Simulation summary

* Al<sub>2</sub>In<sub>3</sub>P<sub>2</sub>As<sub>3</sub> (Cm): r2SCAN meta-GGA calculated band gap 1.1 eV